First-principles data

Q: What does DFT (r2SCAN) give for ZnGeAs₂ (P4̄m2)?
A: The nearest-neighbour Zn–As distance is 2.42 Å and the nearest-neighbour Ge–As distance is 2.47 Å.

Task: estimate the r2SCAN+rVV10 result for CuS₂O₆F₂ (P1̄).
Answer: volume per atom 13 Å3/atom